DFT results

hexagonal TaB₂(10-11), 4.1 Å slab
functional: r²SCAN
D(E) averaged from about 0.2 eV below to about 0.2 eV above E_F: 0.227 states/eV per atom

CoGaGe, film with its surfaces parallel to the (110) planes, roughly 10 angstroms thick, using the ordered phase's crystallographic axes, outermost cobalt atoms replaced by manganese
functional: r²SCAN
D(E) averaged from about 0.2 eV below to about 0.2 eV above E_F: 0.546 states/eV per atom
near-E_F spin polarization: 2.00 %
maximum local spin moment: 3.790 μ_B

ReFeP, film with its surfaces parallel to the (010) planes, around 8 angstroms thick, outermost iron swapped out for ruthenium
functional: MS-PBEl
D(E) averaged from about 0.2 eV below to about 0.2 eV above E_F: 0.833 states/eV per atom

V₃Au₂(110) (space group I4/mmm, no. 139), 6.5 Å slab
functional: r2SCAN+SOC
D(E) averaged from about 0.2 eV below to about 0.2 eV above E_F: 0.726 states/eV per atom

MoCr(110) (space group Pm-3m, no. 221), 12.7 Å slab
functional: PBEsol
D(E) averaged from about 0.2 eV below to about 0.2 eV above E_F: 0.890 states/eV per atom

PtCu(001) (space group I4₁/amd, no. 141), 9.5 Å slab
functional: r²SCAN
D(E) averaged from about 0.2 eV below to about 0.2 eV above E_F: 1.151 states/eV per atom

CaSc₂Zn₉(100) (space group C2/m, no. 12), 4.3 Å slab
functional: HISS
D(E) averaged from about 0.2 eV below to about 0.2 eV above E_F: 0.585 states/eV per atom

Ta3Mo (space group P21/m), (010) surface, 4.6 Å film
functional: BEEF-vdW
D(E) averaged from about 0.2 eV below to about 0.2 eV above E_F: 1.313 states/eV per atom

La₂AlSi(010) (space group Pmc2₁, no. 26), 6.1 Å slab
functional: r2SCAN+rVV10+SOC
D(E) averaged from about 0.2 eV below to about 0.2 eV above E_F: 1.119 states/eV per atom

TaAuAg (space group P4/nmm, no. 129)
functional: vdW-DF3-opt2
D(E) averaged from about 0.2 eV below to about 0.2 eV above E_F: 0.356 states/eV per atom

Ba2IrO4 (space group I4/mmm), (100) surface, 6.0 Å film
functional: r²SCAN
D(E) averaged from about 0.2 eV below to about 0.2 eV above E_F: 0.805 states/eV per atom

Cr₄Rh₄Ni₅(110) (space group I4/m, no. 87), 19.4 Å slab
functional: r²SCAN
D(E) averaged from about 0.2 eV below to about 0.2 eV above E_F: 1.024 states/eV per atom
near-E_F spin polarization: 36.89 %
maximum local spin moment: 3.204 μ_B